| compound | case | method | remark | result |
|---|---|---|---|---|
| Al2CuS4 | nanosheet | PBEsol+D3(BJ) | - | density of states within about 0.2 eV of the Fermi energy 0.355 states/eV per atom |
| ZrCl | nanosheet, 2L, θ = 180°, Cl atop Cl | PBEsol | doubtful | density of states within about 0.2 eV of the Fermi energy 0.251 states/eV per atom |
| Al2GeI2 | nanosheet, bilayer, one layer rotated by 180°, I directly above Al | LDA | - | density of states within about 0.2 eV of the Fermi energy 0.221 states/eV per atom; interlayer binding energy of the bilayer 0.147 J m⁻² |
| TiSSe | nanosheet, 2L, θ = 180°, Se atop Se | vdW-DF-cx | - | density of states within about 0.2 eV of the Fermi energy 0.253 states/eV per atom; interlayer binding energy of the bilayer 0.372 J m⁻² |
| In2Te3 | nanosheet | LDA (VWN) | - | density of states within about 0.2 eV of the Fermi energy 0.413 states/eV per atom |
| TaSSe | nanosheet | rev-vdW-DF2 | - | density of states within about 0.2 eV of the Fermi energy 0.800 states/eV per atom |
| TaS2 | nanosheet, 2L, θ = 180°, S atop S | r2SCAN | - | density of states within about 0.2 eV of the Fermi energy 0.725 states/eV per atom |
| TiS2 | nanosheet, bilayer, parallel stacking, S over S | LDA | - | density of states within about 0.2 eV of the Fermi energy 0.163 states/eV per atom |